Calculated properties

When cubic cadmium(II) selenide (F-43m) is calculated with PBE+D4, the energy of formation is -0.55 eV/atom. As measured, CdSe (P63mc) has a formation enthalpy of -136.1 kJ/mol (298 K).